formula	system	functional	remark	result
silylated a-SiO2 (OSiMe3: 2.1 nm⁻², OH: 2.1 nm⁻²)	etch step (*O)3Si(OSi(CH3)3) + HF(g) + NH3(g) → (*O)2SiF(OSi(CH3)3) + *OH + NH3(g) (HF breaking the Si-O back bond, with NH3 as the proton's relay), Si site with initial Si-O bond lengths of 1.59, 1.61, 1.65 and 1.65 Å, cleavage of the 1.61 Å bond, 1.45 nm² surface cell	r2SCAN+rVV10	one patch of a glass that a learned potential made; one site of one small amorphous model	length of the new Si-F bond in the product 1.57 Å; length of the new O-H bond in the product 0.96 Å
Ta(110) with 3.3 Br/nm² on the terrace	etch step *TaBr2 + *Br → TaBr3(g) (the Ta is an adatom, and takes Br from the terrace), periodic surface cell, 1.23 nm² in area	r2SCAN+rVV10	not checked against measurements; other bonds change too	activation barrier 0.87 eV; reverse barrier (from an intermediate) 0.42 eV
amorphous oxide of In and Ga in the atomic ratio 1:1	In atom (with a share of the trapped electrons; neighbours O at 2.06, 2.11 and 2.24 Å; nearest metal In at 2.79 Å; 4.55 Å from the defect) at interstitial H (charge -1; as a hydroxyl; nearest metals Ga at 2.3 Å, Ga at 2.6 Å, In at 2.6 Å, Ga at 2.7 Å and In at 2.7 Å)	LAK ΔSCF on r2SCAN geometries	not checked against measurements; a learned potential made the glass; metals trap two of the electrons, and in HSE06 such forms are almost never as stable as charge +1; includes a lasting rearrangement of the glass; without the cell's charged background, about 0.2 eV higher per unit of positive charge	core-level In 3d binding-energy shift (relative to its element's mean in the defect-free film) -0.10 eV
SiH4* → SiH3* + H* on NiSi(111), Ni/Si termination, 1.9 OCH(CH3)CH2NMe2 per nm² precoverage	1.54 nm² cell, dmap: 1-dimethylamino-2-propoxide	rev-vdW-DF2	not checked against measurements; an adsorbed state may be short-lived; the layer rearranges into a lower form than its reference; the layer has a lower arrangement that the search missed	reaction energy (each species adsorbed separately) -1.07 eV